Computed values

* antiperovskite Ce$_3$AlC: DFT (r2SCAN) bulk modulus B$_0$ 59 GPa
* NiSbSe (space group P213), (100) surface: RPBE (remark: on (100), O next to Sb, H to Ni) E$_a$(H$_2$O(g) dissociative adsorption, RPBE) 1.39 eV, H$_2$O dissociation TS energy (RPBE) 1.39 eV, DFT-RPBE energy of side-by-side H$_2$O dissociation products 0.77 eV